Computed values

formula, case, functional, remark, vertical offset Δz from the highest non-H atom of the pre-adsorption surface [Å]
fluorinated monoclinic HfO2(001) surface with 7.6 bridging F atoms per nm², "F atom (in C5HF6O2; bonded to C; F-C 1.33 Å; one of 3 alike) of reacted hexafluoroacetylacetone (enol) (split into C5HF6O2 (on Hf) and H (on O)), at a coverage of 0.95/nm²", r2SCAN+rVV10, "one of several forms of this termination; the surface is metastable, as it has a lower form; other products may be lower", 3.1
dimerized (100) surface of Si0.5Ge0.5 with (2×1) periodicity and one chlorine atom adsorbed on each dimer atom, "Cl atom (bonded to Si of the surface; Cl-surface Si 2.11 Å) of reacted Cl2 (split into 2 × Cl (on Si)), at a coverage of 0.82/nm²", r2SCAN+rVV10, one random arrangement of the alloy; other products may be lower, -2.1
"hydroxylated α-cristobalite SiO2(101) (single silanols, 4.9 OH/nm²)", "O atom (in C4FeO4; bonded to C; O-C 1.14 Å; one of 2 alike) of the adsorbed product of the step Fe(CO)5 → Fe(CO)4* + CO, at a coverage of 0.61/nm²", r2SCAN+rVV10, the product may have lower forms, 1.4
bare TiSi2 (001) substrate (C54 phase), "O atom (in C3CoO3; bonded to C, and to Ti of the surface; O-C 1.18 Å, O-surface Ti 2.43 Å) of reacted Co(CO)3(NO) (split into C3CoO3 (on Si and Ti), N (on Si and Ti) and O (on Si and Ti)), at a coverage of 0.64/nm²", r2SCAN+rVV10, "the thin slab distorts; the surface is metastable, as it has a lower form; other products may be lower", 2.4
clean GaN(10-10) surface, "F atom (in C5HF6O2; bonded to C; F-C 1.31 Å; one of 2 alike) of reacted hexafluoroacetylacetone (enol) (split into C5HF6O2 (on Ga and N) and H (on N)), at a coverage of 1.01/nm²", r2SCAN+rVV10, other products may be lower, 3.7
clean Ir(111), "O atom (in C3NiO3; bonded to C; O-C 1.16 Å; one of 2 alike) of the adsorbed product of the step Ni(CO)4 → Ni(CO)3* + CO*, at a coverage of 0.98/nm²", r2SCAN+rVV10, the product may have lower forms, 3.1
Ru(0001) slab with an ordered (2×2) overlayer of O adatoms in threefold hcp positions (¼ monolayer), "Cl atom (in Cl4W; bonded to W, and to 2 Ru of the surface; Cl-W 2.57 Å, Cl-surface Ru 2.51 to 2.62 Å) of reacted WCl6 (split into Cl4W (on O and Ru) and 2 × Cl (on Ru)), at a coverage of 0.99/nm²", r2SCAN+rVV10, other products may be lower, 1.0
clean Pt(111), "C atom (in C5O5W; bonded to O and W; C-O 1.14 Å, C-W 2.05 Å) of the adsorbed product of the step W(CO)6 → W(CO)5* + CO*, at a coverage of 0.94/nm²", r2SCAN+rVV10, the program warned about the relaxation's electronic state; the product may have lower forms, 2.7
clean GaAs(110) surface, "F atom (bonded to B; F-B 1.34 Å) of intact adsorbed BF3, at a coverage of 0.74/nm²", r2SCAN+rVV10, -, 2.5
Si(100)-(2×1) with the dangling bond of every dimer atom saturated by one F, "F atom (in C5H2F6O2; bonded to C; F-C 1.34 Å; one of 3 alike) of reacted hexafluoroacetylacetone (enol) (inserted into a surface Si-Si bond), at a coverage of 0.85/nm²", r2SCAN+rVV10, other products may be lower, 2.3
clean c-TaN(100) with a distorted structure, "Cl atom (bonded to W, and to Ta of the surface; Cl-W 2.43 Å, Cl-surface Ta 2.41 Å; one of 2 alike) of intact adsorbed WCl5, at a coverage of 0.65/nm²", r2SCAN+rVV10, "the thin slab distorts; the surface is metastable, as it has a lower form", 1.9
bare (100)-oriented germanium surface with asymmetric dimers in a primitive (2×2) pattern, "F atom (in F4W; bonded to W; F-W 1.84 Å; one of 2 alike) of the adsorbed product of the step WF5* → WF4* + F* (earlier: WF6 dissociates at its bond to F), at a coverage of 0.78/nm²", r2SCAN+rVV10, the product may have lower forms, 2.7
bare Pnma-NiSi(010) (shortest cell edge along b), "F atom (bonded to Ta; F-Ta 1.86 Å; one of 2 alike) of intact adsorbed TaF5, at a coverage of 0.89/nm²", r2SCAN+rVV10, "the thin slab distorts; the surface is metastable, as it has a lower form; partly dissociated, with a bond stretched by over 18%; at best metastable, as a reacted form is lower", 3.8
bare β-Si3N4(0001), "Cl atom (bonded to Si, and to Si of the surface; Cl-Si 2.34 Å, Cl-surface Si 2.24 Å) of intact adsorbed SiHCl3, coverage 0.67 per nm²", r2SCAN+rVV10, "the surface is metastable, as it has a lower form; at best metastable, as a reacted form is lower", 1.5